First-principles data

crystal & space group & functional & lightness in the CIE L*a*b* color space & a* & b* value & C* value in CIELAB color space \\
\hline
Pt$_{4}$Sn$_{4}$Sr$_{3}$ & I$\bar{4}$3m & r2SCAN & 79 & 1 & 5 & 5 \\
AuIrTe4 & P2/m & r2SCAN+rVV10 & 78 & -2 & 5 & 5 \\
AsPd$_{8}$S$_{2}$ & C2/m & r2SCAN & 75 & 0.00 & 3 & 3 \\
AlMn$_{5}$V$_{4}$ & P4/mmm & r2SCAN & 74 & 1 & 0.00 & 1 \\